Crystal; Space group; Method; Result
Cu5Au4Ga; P-1; r2SCAN; "Au–Ga nearest-neighbor distance 2.62 Å; Cu–Au nearest-neighbor distance 2.64 Å; smallest copper–copper separation d_min 2.64 Å"
HfTiMoCu; F4̄3m; r2SCAN; "Hf–Cu nearest-neighbor distance 2.76 Å; Hf–Mo nearest-neighbor distance 2.76 Å; Ti–Mo nearest-neighbor distance 2.76 Å"
KMnCrCl₅; C2/c; r²SCAN+U+rVV10; "Mn–Cl nearest-neighbor distance 2.36 Å; Cr–Cl nearest-neighbor distance 2.38 Å; K–Cl nearest-neighbor distance 3.08 Å"
MnCoAl₂; P4/mmm; r2SCAN; "Co–Al nearest-neighbor distance 2.54 Å; Mn–Al nearest-neighbor distance 2.54 Å"